DFT results

GeSi5 in #12, +1% uniaxial strain along [010]
functional: DFT-PBEsol
first-shell Si bond distance (max.): 2.409 Å
avg. transverse strain εT: -0.220 %

Si3Ge2Sn in #44, -2.4% uniaxial strain along [100]
functional: DFT-PBEsol
first-shell Si bond distance (max.): 2.550 Å
avg. transverse strain εT: 0.517 %

Co4NiSi10 in C2/m, -1.6% uniaxial strain along [001]
functional: DFT-PBE
first-shell Si bond distance (max.): 2.707 Å
avg. transverse strain εT: 0.599 %

ZrTiSi2 in #31, -0.5% biaxial strain in the (001) plane
functional: DFT-PBE
first-shell Si bond distance (max.): 2.945 Å
out-of-plane strain normal to (001): 0.259 %

CoNi3Si8 in #65, -2% uniaxial strain along [001]
functional: DFT-PBE
first-shell Si bond distance (max.): 2.732 Å
avg. transverse strain εT: 0.611 %

SiSn in #8, -3% uniaxial strain along [010]
functional: DFT-PBEsol
first-shell Si bond distance (max.): 2.600 Å
avg. transverse strain εT: 0.787 %

Pt7Si4 in #44
functional: DFT-PBEsol
first-shell Si bond distance (max.): 3.110 Å

Ti3NiSi4 in #26, +1% biaxial strain in the (001) plane
functional: DFT-PBE
first-shell Si bond distance (max.): 2.781 Å
out-of-plane strain normal to (001): -1.167 %

bridgmanite (MgSiO3) in Pnma, -0.75% uniaxial strain along [100]
functional: DFT-PBEsol
first-shell Si bond distance (max.): 1.810 Å
avg. transverse strain εT: 0.177 %

Si2As3PO14 in P1
functional: DFT-PBEsol
first-shell Si bond distance (max.): 1.823 Å

CoPdNi2Si8 in Cm, at 1.5 GPa
functional: DFT-r2SCAN
first-shell Si bond distance (max.): 2.936 Å
volumetric change: -0.886 %

LuYNi4Si4 in #12, -0.75% biaxial strain in the (001) plane
functional: DFT-PBEsol
first-shell Si bond distance (max.): 2.365 Å
out-of-plane strain normal to (001): 0.561 %